{"formula": "clean (110) surface of molybdenum", "case": "O atom (bonded to C, and to 2 Mo of the surface) of intact adsorbed COS, coverage 0.89 × 10¹⁴ cm⁻²", "xc": "r²SCAN+rVV10", "remark": "partly dissociated, with a bond stretched by over 18%; at best metastable, as a reacted form is lower", "oxygen–carbon bond length [angstrom]": 1.35, "shortest O–Mo bond length to the surface [angstrom]": 2.13, "d_max(O–Mo) to the surface [angstrom]": 2.28, "height h above the top non-H atom of the adsorbate-free slab [angstrom]": 1.8}
{"formula": "Si(100)-(2×1), with one OH and one H on each dimer, and every OH on the same side of the row", "case": "O atom (in C3HCoNO4; bonded to C; accepting an H bond from O; one of 3 alike) of reacted Co(CO)3(NO) (turned into C3HCoNO4 (with H from the slab, on Si)), coverage 0.85 per nm²", "xc": "r²SCAN+rVV10", "remark": "the surface is metastable, as it has a lower form; other products may be lower", "oxygen–carbon bond length [angstrom]": 1.15, "r(H···A) as hydrogen-bond acceptor from O–H [angstrom]": 2.04, "height h above the top non-H atom of the adsorbate-free slab [angstrom]": 1.3}